Calculated properties

compound; symmetry; system; method; electronic density of states near the Fermi level (within about 0.2 eV) [states/eV per atom]
Hf5Cd; P4/mmm; +1% uniaxial strain along [100]; LDA; 1.212
Sc6SiGeC2; Fm-3m; +0.8% biaxial strain in the (001) plane; WC; 0.483